Within DFT (r2SCAN), Ag5AlPd3 (No. 44) (ε_biax = +2.4% in the (010) plane) is found to have a density of states within about 0.2 eV of the Fermi energy of 0.292 states/eV per atom, a strain energy of 9.681 meV atom⁻¹ and a mean in-plane normal stress in the tension-positive convention of 3.962 GPa.
Within DFT-PBEsol, Ge2SiTi3V2Zr (No. 38) (remark: doubtful: the average over energy may be far from the value at the Fermi level itself, and can even change the other way) is found to have a density of states within about 0.2 eV of the Fermi energy of 0.522 states/eV per atom.
Within DFT (LDA), IrRu5 (Cmmm) (-2% biaxial strain in the (001) plane) is found to have a density of states within about 0.2 eV of the Fermi energy of 0.981 states/eV per atom.
Fe2Ge2Zr (No. 139) (using the Fe2ZrSi2 cell parameters) was studied in DFT (r2SCAN), where its density of states within about 0.2 eV of the Fermi energy equals 0.681 states/eV per atom.
bismuth-IV (-3% [010] uniaxial strain) was studied in DFT-PBEsol, where its density of states within about 0.2 eV of the Fermi energy equals 0.553 states/eV per atom and its uniaxial stress (tension positive) equals -1.672 GPa.
Within optB88-vdW, C3HfTa2V (No. 160) is found to have a density of states within about 0.2 eV of the Fermi energy of 0.637 states/eV per atom.
Within DFT (r2SCAN), Ti3Pt (Pm-3n) (+1.5% shear strain between [110] and [001]) is found to have a density of states within about 0.2 eV of the Fermi energy of 1.191 states/eV per atom, a strain energy of 0.584 meV atom⁻¹ and a shear stress of 0.796 GPa.
Within hybrid DFT (HSE06), Hf3In (P63/mmc) is found to have a density of states within about 0.2 eV of the Fermi energy of 0.453 states/eV per atom.
PbZn2SnSe4 (Pmmm) was studied in revTPSS, where its density of states within about 0.2 eV of the Fermi energy equals 0.212 states/eV per atom.
Within DFT-PBEsol, Ag4Hg (No. 71) is found to have a density of states within about 0.2 eV of the Fermi energy of 0.284 states/eV per atom, a modulus of rigidity (Hill average) of 28.91 GPa, an E_Hill of 79.75 GPa, a Poisson's ratio (Hill) of 0.379, a longitudinal sound speed in the polycrystalline material of 3.514 km/s and a shear sound speed (polycrystalline) of 1.549 km/s.
Within WC, C5HfNb2Si2 (No. 156) is found to have a density of states within about 0.2 eV of the Fermi energy of 0.375 states/eV per atom.
Within PBEsol+SOC, La3Pt4Sc (No. 123) (using the Ca3ScPt4 cell parameters) (remark: doubtful) is found to have a density of states within about 0.2 eV of the Fermi energy of 0.705 states/eV per atom.
Within sX-LDA, BaCuMg (No. 129) (using the BaMgAu cell parameters) is found to have a density of states within about 0.2 eV of the Fermi energy of 0.739 states/eV per atom.
Cu6TaTi2 (No. 191) (at 3 gigapascals) was studied in vdW-DF-cx, where its density of states within about 0.2 eV of the Fermi energy equals 0.487 states/eV per atom.
ZnOsPd6 (P4/mmm) was studied in hybrid DFT (HSE06), where its density of states within about 0.2 eV of the Fermi energy equals 0.401 states/eV per atom.
Within DFT-PBEsol, La2Pt4InSi3 (P-4m2) (+1% biaxial strain in the (001) plane) is found to have a density of states within about 0.2 eV of the Fermi energy of 0.506 states/eV per atom, a strain energy of 1.877 meV atom⁻¹ and a mean in-plane normal stress in the tension-positive convention of 1.492 GPa.
Within OFR2, CoPdPt (No. 44) is found to have a density of states within about 0.2 eV of the Fermi energy of 0.841 states/eV per atom, a Fermi-surface average of vF of 3.652 10⁵ m/s, a near-EF spin polarization of -51.13 % and a largest single-site spin moment (m_max) of 2.028 Bohr magnetons.
Within DFT (LDA), CoHf3Sb2Sc3 (No. 189) is found to have a density of states within about 0.2 eV of the Fermi energy of 1.290 states/eV per atom.
Within DFT-PBEsol, Sn5Si4C (Imm2) is found to have a density of states within about 0.2 eV of the Fermi energy of 0.303 states/eV per atom.
delta′-Ti2N (I41/amd) was studied in DFT (r2SCAN), where its density of states within about 0.2 eV of the Fermi energy equals 0.425 states/eV per atom.
Within PBEsol+SOC, Ag2EuSi2 (No. 139) (ε_biax = -1.6% in the (110) plane) is found to have a density of states within about 0.2 eV of the Fermi energy of 1.118 states/eV per atom, a largest single-site spin moment (m_max) of 6.397 Bohr magnetons and a maximum absolute site-resolved orbital moment m_orb of 0.511 Bohr magnetons.
Fe4Ni3Pt (No. 5) was studied in hybrid DFT (HSE06), where its density of states within about 0.2 eV of the Fermi energy equals 0.311 states/eV per atom, its near-EF spin polarization equals -38.88 % and its largest single-site spin moment (m_max) equals 3.308 Bohr magnetons.
Within DFT (LDA), Au3PdSn6 (No. 156) (remark: doubtful: the average over energy may be far from the value at the Fermi level itself, and can even change the other way) is found to have a density of states within about 0.2 eV of the Fermi energy of 0.417 states/eV per atom.
Cu3MnNi3 (No. 107) was studied in DFT (r2SCAN), where its density of states within about 0.2 eV of the Fermi energy equals 0.671 states/eV per atom, its near-EF spin polarization equals -56.78 % and its largest single-site spin moment (m_max) equals 3.692 Bohr magnetons.
Within DFT-PBEsol, Ga3PtY4 (No. 44) is found to have a density of states within about 0.2 eV of the Fermi energy of 0.749 states/eV per atom.
Within OFR2, O4Pb2Tc (No. 139) is found to have a density of states within about 0.2 eV of the Fermi energy of 0.301 states/eV per atom.
Ge2Ir2Nb (No. 139) was studied in vdW-DF2, where its density of states within about 0.2 eV of the Fermi energy equals 0.644 states/eV per atom.
Within DFT-PBEsol, Ca2Rh2Zn (Immm) is found to have a density of states within about 0.2 eV of the Fermi energy of 0.608 states/eV per atom, a modulus of rigidity (Hill average) of 31.08 GPa, an E_Hill of 82.89 GPa, a Poisson's ratio (Hill) of 0.334, a longitudinal sound speed in the polycrystalline material of 4.573 km/s and a shear sound speed (polycrystalline) of 2.285 km/s.
Within DFT-PBEsol, La3Si2Zn4 (No. 189) is found to have a density of states within about 0.2 eV of the Fermi energy of 0.528 states/eV per atom, a modulus of rigidity (Hill average) of 28.59 GPa, an E_Hill of 75.52 GPa, an elastic constant C11 of 81.83 GPa, an elastic constant C12 of 55.70 GPa and an elastic constant C13 of 60.98 GPa.
AgNbSi2 (No. 129) was studied in OFR2, where its density of states within about 0.2 eV of the Fermi energy equals 0.240 states/eV per atom.
Within BEEF-vdW, RhSSb (No. 31) is found to have a density of states within about 0.2 eV of the Fermi energy of 0.053 states/eV per atom, a modulus of rigidity (Hill average) of 58.05 GPa, an E_Hill of 147.5 GPa, a Poisson's ratio (Hill) of 0.271, a longitudinal sound speed in the polycrystalline material of 5.084 km/s and a shear sound speed (polycrystalline) of 2.852 km/s.
Within DFT-PBEsol, Co4Rh (No. 87) is found to have a density of states within about 0.2 eV of the Fermi energy of 1.311 states/eV per atom, a near-EF spin polarization of -50.47 % and a largest single-site spin moment (m_max) of 1.703 Bohr magnetons.